Computed values

According to PBEsol, PdAuSn8 [C222] (-2.25% biaxial strain in the (001) plane) has a mean density of states in a window of roughly ±0.2 eV centred on E_F of 0.361 states/eV per atom and a half-trace of the in-plane stress tensor (compression negative) of -3.341 GPa. According to PBE, BiCuN2 [I-42d, no. 122] has a mean density of states in a window of roughly ±0.2 eV centred on E_F of 0.442 states/eV per atom. At the vdW-DF-C09 level, NiPdTe4 [P2/m, no. 10] (under biaxial strain of +1.5% in the (001) plane) shows a mean density of states in a window of roughly ±0.2 eV centred on E_F of 0.506 states/eV per atom, an E_strain of 3.906 meV per atom and a half-trace of the in-plane stress tensor (compression negative) of 1.575 GPa. According to RPBE, NiPtFe2 [P2/m, no. 10] (under biaxial strain of +1.5% in the (001) plane) has a mean density of states in a window of roughly ±0.2 eV centred on E_F of 0.966 states/eV per atom, a mean Fermi speed of 2.978 10⁵ m/s, a spin polarisation near the Fermi level of -65.43 % and a maximum spin magnetic moment on a single atom of 2.903 μB. At the r2SCAN level, NbTa2C3 [P-3m1] shows a mean density of states in a window of roughly ±0.2 eV centred on E_F of 0.313 states/eV per atom. According to PBE, GaTaP [P-62m, no. 189] (+1.5% uniaxial deformation along [0001], cell otherwise fixed) has a mean density of states in a window of roughly ±0.2 eV centred on E_F of 0.486 states/eV per atom, an E_strain of 2.013 meV per atom and a tension-positive uniaxial stress of 2.560 GPa. According to rev-vdW-DF2, MoTaSSe3 [P3m1, no. 156] has a mean density of states in a window of roughly ±0.2 eV centred on E_F of 0.443 states/eV per atom. According to LDA+U, TaTiO4 [Cmmm, no. 65] (at 10 GPa) has a mean density of states in a window of roughly ±0.2 eV centred on E_F of 0.454 states/eV per atom, a spin polarisation near the Fermi level of 45.40 % and a maximum spin magnetic moment on a single atom of 0.350 μB. According to PBE+D3(BJ), VWS4 [P-6m2, no. 187] has a mean density of states in a window of roughly ±0.2 eV centred on E_F of 0.295 states/eV per atom, a spin polarisation near the Fermi level of -38.46 % and a maximum spin magnetic moment on a single atom of 0.682 μB. At the PBEsol level, Al3Cu2 [Immm, no. 71] (+1.6% uniaxial deformation along [100], cell otherwise fixed) shows a mean density of states in a window of roughly ±0.2 eV centred on E_F of 0.351 states/eV per atom, an E_strain of 1.668 meV per atom and a tension-positive uniaxial stress of 2.383 GPa. At the PBE level, FeMnCoNi [Pmmm] shows a mean density of states in a window of roughly ±0.2 eV centred on E_F of 0.954 states/eV per atom, a mean Fermi speed of 2.424 10⁵ m/s, a spin polarisation near the Fermi level of -61.74 % and a maximum spin magnetic moment on a single atom of 3.297 μB. According to PBE, a freestanding sheet of LaLuTe6 (strained -1.5% along both in-plane axes) has a mean density of states in a window of roughly ±0.2 eV centred on E_F of 0.219 states/eV per atom, an E_strain of 6.014 meV per atom and an average in-plane stress σ_2D (+ tensile, − compressive) of -2.966 N/m.